First-principles data

r²SCAN on HSE06 geometries gives a pair made of an aluminum monovacancy and a zinc-for-aluminum substitution in 2H-aluminum nitride (charge -1, spin 3/2, about Cs symmetry, nucleus: N with 3 Al at 1.84 Å, 3.24 Å from the atom with the most spin) a quadrupole coupling eQVzz/h of ¹⁴N of 2.15 MHz and a net spin on the atom (in its Voronoi cell) of 0.366 electrons.
r²SCAN on HSE06 geometries gives Pd on Si's site in β-Si3N4 [P63/m] (charge -2, spin 1, about Cs symmetry, nucleus: N with 2 Si at 1.66 Å and 1 Pd at 2.05 Å, 2.05 Å from the atom with the most spin) a quadrupole coupling eQVzz/h of ¹⁴N of -1.96 MHz and a net spin on the atom (in its Voronoi cell) of 0.178 electrons.
r²SCAN on HSE06 geometries gives C on B's site next to Mg on B's site in h-BN [P63/mmc] (at the measured lattice, charge +1, spin 1/2, about C1 symmetry, nucleus: N with 2 B at 1.40 to 1.41 Å and 1 Mg at 1.94 Å, 2.66 Å from the atom with the most spin) a quadrupole coupling eQVzz/h of ¹⁴N of -1.28 MHz and a net spin on the atom (in its Voronoi cell) of 0.278 electrons.
DD-PBE0 on HSE06 geometries gives a pair made of nitrogen in an interstitial position and a tantalum-for-hafnium substitution in monoclinic hafnium oxide [P2_1/c, #14] (charge -3, spin 1/2, about C1 symmetry, nucleus: N with 1 Ta at 2.10 Å, 3 Hf at 2.12 to 2.23 Å and 1 O at 2.38 Å, part of the defect, 2.1 Å from the atom with the most spin) (remark: the sign means little, as η is near 1) a quadrupole coupling eQVzz/h of ¹⁴N of -0.63 MHz.
r²SCAN on HSE06 geometries gives B on Ga's site next to Zn on Ga's site in wurtzite GaN [P63mc] (charge 0, spin 1/2, about C1 symmetry, nucleus: N with 3 Ga at 1.93 to 1.94 Å, with the most spin) a quadrupole coupling eQVzz/h of ¹⁴N of 4.08 MHz and a net spin on the atom (in its Voronoi cell) of 0.779 electrons.